Calculated properties

harmonic transition-state theory on RPBE//rev-vdW-DF2 run on reaction Ru(cod)(CO)3* → Ru(cod)(CO)2* + CO* on Ru(0001) precovered with 7.5 O per nm², 1.59 nm² cell, cod: 1,5-cyclooctadiene (remark: the barrier may be far too high, as the path may not begin at the reactant's lowest pose; may be too fast, as any rise to the separated fragments isn't counted) finished: base-10 logarithm of the reaction probability per incident gas molecule at 300 °C, if not blocked by the layer = -10.2
RPBE//rev-vdW-DF2 run on RuCl2(CO)3* → RuCl2(CO)2* + CO* on Al-terminated RuAl(100) with 14.9 preadsorbed Al atoms/nm², supercell area of 1.07 nm² (remark: the layer is metastable; only an estimate, as no saddle converged; further bonds break past the saddle) finished: energy of the activated complex relative to the reactant in the gas phase = -1.13 eV, difference in gas-referenced transition-state energy between the covered and clean surfaces (covered − clean) = 1.04 eV
PBEsol run on OH-terminated α-cristobalite SiO2(101) with 4.9 single Si-OH groups per nm², band of the O-H stretch of OH bonded to Si (one mode per cell) at the reacting site after the step O-SiMe3* + MoO2Cl2 → O-MoO2Cl* + SiMe3Cl (earlier: SiMe3(NMe2) binds at O-H and loses NMe2 as HNMe2), 1.6 nm² surface cell (remark: the product may have lower forms) finished: mean length of the bonds involved in the stretch = 0.970 Å
rev-vdW-DF2 run on EtCp-covered Rh(211) surface (2.2 ligands/nm²) with one H adatom added, supercell area of 1.78 nm² (remark: this method missed its lab check on clean surfaces; the search may have missed a lower arrangement of the layer; the clean surface's cell may differ in width) finished: change in adsorption energy relative to the clean surface (positive = weaker binding) = 0.06 eV
r2SCAN+rVV10 run on bare Pt(111), Hf atom (bonded to 3 N and 5 C) of intact adsorbed HfCp(NMe2)3, coverage 0.94 per nm² finished: Hf–N bond length = 2.19 Å, distance from Hf to its nearest bonded C neighbour = 2.59 Å, max. Hf-C bond distance = 2.65 Å, height above the topmost non-hydrogen atom of the adsorbate-free surface = 2.9 Å
RPBE//r2SCAN+rVV10 run on fluorinated α-Al2O3(0001) with 15.3×10¹⁴ F/cm², ligand transfer F* + SiH2Cl2 → Cl* + SiH2FCl, which hands Cl to a top Al atom (originally bonded to 3 O and 3 F), 1.37 nm² supercell (remark: r2SCAN+rVV10 missed its lab check on barriers; a surface atom is also pulled from its site) finished: intrinsic barrier from the adsorbed state = 3.39 eV, TS energy relative to separated reactants = 3.55 eV, transition-state energy relative to the adsorbed products = 1.87 eV, overall energy barrier, desorption included (largest energy rise from any state to any later state) = 3.55 eV
LC-ωPBE-D3(BJ)/SMD//B3LYP-D4 run on hydrolysis of the Si–N bond in the silicon nitride cluster model Si(OH)3-NHSi(OH)3 by water in aqueous solution, 3 further explicit waters, in pure water, a second alternative to the lowest path found, associative path (remark: this method missed its lab check; ωB97M-V's Si-N barriers are far below those from measured etch rates) finished: activation free energy at 25 °C (largest rise from the reactants or any earlier minimum) = 71.5 kJ mol⁻¹
r²SCAN run on cubic In2O3 (space group Ia-3) in which Si replaces 1.56% of the In atoms (4.8×10²⁰ cm⁻³), periodic supercell, dopant charge state q = 0, site next to 6 O, undoped r2SCAN cell parameters, site point group -3, SOC not included (remark: the same calculation in HSE06 missed its lab check; another form is close in energy, and other methods may prefer it) finished: calculated energy gap change of the dopant-free host with an equal number of excess electrons in a homogeneous neutralizing background = -0.009 eV, blue shift of the absorption edge of the undoped host at the same electron concentration in jellium = 0.846 eV, conductivity effective mass of the undoped host with an equal electron concentration in jellium = 0.329 m_0, unscreened ω_p of the jellium-compensated pristine host at equal electron concentration = 1.41 eV
HSE06 on r2SCAN geometries run on amorphous indium gallium zinc oxide with an atomic ratio of In:Ga:Zn = 1:4:1, O atom (bonded to 3 Ga at 1.82 to 1.98 Å), non-defective cell, melt-quench realization 3 (remark: such values missed their lab check; a learned potential made the glass) finished: nuclear quadrupole coupling constant C_Q of ¹⁷O = 5.16 MHz
HSE06 run on h-boron nitride (space group No. 194), interstitial H adjacent to Mg at the B position (H_i–Mg_B), at the measured lattice, charge +1, spin 1/2, about C1 symmetry, nucleus: N with 3 B at 1.44 to 1.45 Å, 2.42 Å from the atom with the most spin finished: p contribution to the site's PAW-sphere spin magnetisation = 0.031 electrons
r2SCAN on HSE06 geometries run on 4H-silicon carbide, interstitial Rh (Rh_i), 4H polytype, charge +2, spin 1/2, about Cs symmetry, nucleus: C with 4 Si at 1.88 to 1.99 Å and 1 Rh at 2.32 Å, 2.32 Å from the atom with the most spin finished: site spin magnetisation (Voronoi-cell integration) = 0.115 electrons
r2SCAN on HSE06 geometries run on monoclinic zirconia (space group No. 14), Y at the Zr position adjacent to N at the O position (YZr–NO), charge +3, spin 1/2, on the O site with 3 Zr at a mean 2.09 Å, about C1 symmetry, nucleus: O with 4 Zr at 2.13 to 2.27 Å, 2.56 Å from the atom with the most spin (remark: in a test radical the isotropic part was over 25% off the all-electron value) finished: isotropic ¹⁷O hyperfine constant A_iso = -10.4 MHz, axial component of the ¹⁷O hyperfine tensor, (A∥ − A_iso)/2 = -3.52 MHz
LAK on r2SCAN geometries run on Ge (Fd-3m) with V on 0.781% of the Ge sites (3.4×10²⁰ cm⁻³), periodic array of neutral dopants, at the undoped r2SCAN lattice, no spin-orbit coupling, conduction band edge taken at L (remark: not checked against measurements) finished: mag. moment/dopant = 2.21 μ_B, site-projected magnetic moment of V = 2.02 μ_B, local magnetic moment on the neighbors of V = -0.18 μ_B
transition-state theory with Eckart tunneling on r2SCAN-D4//ωB97X-D3(BJ) run on bimolecular gas-phase exchange GeCl2(CH3)2 + Al(CH3)3 → GeCl(CH3)3 + Al(CH3)2Cl (remark: not checked against measurements) finished: log10 k at 100 °C (high-pressure limit, k in cm³ molecule⁻¹ s⁻¹) = -23.6, log10 k at 200 °C (high-pressure limit, k in cm³ molecule⁻¹ s⁻¹) = -21.9, log10 k at 300 °C (high-pressure limit, k in cm³ molecule⁻¹ s⁻¹) = -20.8, log10 k at 400 °C (high-pressure limit, k in cm³ molecule⁻¹ s⁻¹) = -19.9
HISS run on O-site N near the a-SiO2/a-InGaZnO4 interface, 3.0 Å into the a-InGaZnO4 from interface 1 (remark: one site in one model; shallow levels aren't counted; includes a wider rearrangement of the stack; a more oxidized form may be more stable) finished: stable charge state at the a-InGaZnO4 VBM = 5 e, q at E_F = E_CBM of amorphous InGaZnO4 = -1 e
HSE06 run on Si vacancy near the interface of Al2O3 on the (0001) face of 4H-SiC, SiC side of interface 2 between C-face 4H-SiC(000-1) and Al2O3, depth 4.0 Å, site with bonds to 4 C (remark: one site in one model; a metastable level; the defect moves or rebonds away from this site; this method missed its lab check) finished: ε(+2/+1) − E_VBM, 4H-SiC = 1.36 eV, +2/+1 charge-transition level with respect to the 4H-SiC CBM, positive below it = 1.77 eV, E_t − E_v (+2/+1), a-Al2O3 = 3.89 eV, thermodynamic transition level (+2/+1), energy below the conduction band minimum of amorphous Al2O3 = 1.55 eV
r2SCAN-D4//ωB97X-D3(BJ) run on reaction intermediate of HfI4 + Ga(CH3)3 → Hf(CH3)I3 + Ga(CH3)2I (ligand exchange, gas phase), off-pathway species, S = 0, with both reactant-side and product-side bonds (remark: not checked against measurements) finished: enthalpy at 298 K with respect to the infinitely separated reactants = -30.6 kJ mol⁻¹
LDA run on layered hexagonal (held flat) Zn0.67Mg0.33O with S on 2.08% of the anion sites, zero external stress, random alloy modelled by one Zn32Mg16O47S SQS (remark: not checked against measurements) finished: total energy relative to the wurtzite structure = 66.1 meV per formula unit
DD-r2SCAN run on tetragonal germanium dioxide, Os at the Ge position (OsGe), total magnetization (μB): 3 for q = +1, 2 for q = 0 (remark: the spin is unsure; such values missed their lab check) finished: E(q = +1, R_eq of q = 0) − E(q = +1, R_eq of q = +1) = 0.75 eV, Huang–Rhys factor S for relaxation in charge state +1 from the geometry of charge state 0 = 11, effective phonon energy ħΩ in charge state +1, along the +1/0 configuration coordinate = 61 meV, E(q = 0, R_eq of q = +1) − E(q = 0, R_eq of q = 0) = 0.76 eV, Huang–Rhys factor S for relaxation in charge state 0 from the geometry of charge state +1 = 11, effective phonon energy ħΩ in charge state 0, along the +1/0 configuration coordinate = 61 meV
HSE06 on r2SCAN geometries run on an extra Ag atom in amorphous ZrSiO4, charge +2, Fermi level at mid-gap, mean over cells' lowest sites (remark: not checked against measurements; a learned potential made the glass) finished: solution energy referenced to the isolated Ag atom = 0.19 eV
LAK on r2SCAN geometries run on amorphous oxide of Ga and Zn in the atomic ratio 2:1, O atom (bonded to 1 Ga and 3 Zn; 2.86 Å from the defect) at interstitial H (charge -1; as H on metal; nearest metals Zn at 1.6 Å, Ga at 1.8 Å, Ga at 2.9 Å, Zn at 3.1 Å and Zn at 3.2 Å) (remark: such values missed their lab check; a learned potential made the glass; usually not the lowest form at this charge) finished: nuclear quadrupole coupling constant C_Q of ¹⁷O = -1.48 MHz
optB88-vdW//rev-vdW-DF2 run on SiH2Cl2* → SiHCl2* + H*, Ni/Si-terminated NiSi(111), 1.9 Me-amd nm⁻² precoverage, 1.54 nm² cell, Me-amd: N,N'-dimethylacetamidinate (remark: the same calculation in rev-vdW-DF2 missed its lab check on clean surfaces' barriers; an adsorbed state may be short-lived; the barrier may be too high, as the path starts above the reactants' lowest state; the layer rearranges into a higher form than its reference, and a lower one may exist; the search may have missed a lower arrangement of the layer; the saddle is mainly another motion than the bond's breaking) finished: reaction barrier measured from the adsorbed reactant = 0.54 eV
LAK on r2SCAN geometries run on amorphous indium gallium zinc oxide with an atomic ratio of In:Ga:Zn = 3:2:1, O atom (bonded to 1 In, 2 Ga and 1 Zn; 3.38 Å from the defect) at an O vacancy holding one H (charge -1; as H on metal; the missing O was bonded to 2 In, 1 Ga and 1 Zn; nearest metals Ga at 1.6 Å, In at 2.1 Å, In at 2.2 Å, Zn at 2.9 Å and Zn at 3.0 Å) (remark: such values missed their lab check; a learned potential made the glass; it may ionize in a larger cell; metals trap two of the electrons, and in HSE06 such forms are almost never as stable as charge +1; the sign means little, as η is near 1) finished: nuclear quadrupole coupling constant C_Q of ¹⁷O = -1.24 MHz
ωB97X-D3(BJ) run on an intermediate of the gas-phase ligand exchange Pt(acac)2 + SiCl4 → Pt(acac)Cl + SiCl3OC(CH3)(CHC(CH3)(O)), singlet, with both the old and the new bonds; acac: acetylacetonate finished: S − S(separated reactants) at 298 K and 1 bar = -176.9 J/(mol K), Σq_Hirshfeld (atoms of reactant 1) = 0.41 e